| Crystal | Case | Functional | Remark | Nuclear quadrupole coupling constant C_Q of ¹⁷O [MHz] |
|---|---|---|---|---|
| low-density a-InGaZnO$_{4}$ model with ρ = 5.24 g·cm⁻³ | O atom (bonded to 2 In and 1 Ga; 3.68 Å from the defect) at an O vacancy (charge +2; the missing O was bonded to 1 In, 1 Ga and 1 Zn; nearest metals In at 2.6 Å, Zn at 2.9 Å and Zn at 3.4 Å) | HSE06 on r2SCAN geometries | such values missed their lab check; a learned potential made the glass; includes a lasting rearrangement of the glass | 4.93 |